Simulation summary

LDA (VWN) predicts that Bi2Pd (I4/mmm) (-3.6% uniaxial strain along [110], other dimensions held) has a density of electronic states g(E) within roughly 0.2 eV on either side of the Fermi level of 0.390 states/eV per atom and a mean Fermi speed of 9.229 10⁵ m/s.